{"formula": "MnCo2Al4", "sg": "R-3m", "xc": "HSE06", "theoretical energy gap [eV]": 0.00}
{"formula": "V₄Ag₃S₈", "sg": "Cm", "xc": "r²SCAN", "formation energy per atom [eV atom⁻¹]": -0.87}